D019 WCo3 (space group P6_3/mmc), uniaxial [0001] strain of -1%; DFT (LDA); net spin moment 0.09 μB/atom
orthorhombic In3GaP3As (space group Amm2), (001) plane strained biaxially by +3%; DFT-PBEsol; atomic volume 25.3 Å³ per atom